Simulation summary

[r²SCAN] Cu2 Mg1 Se4 Si1 [I-4, no. 82]: modulus of rigidity = 26 GPa, Young modulus = 69 GPa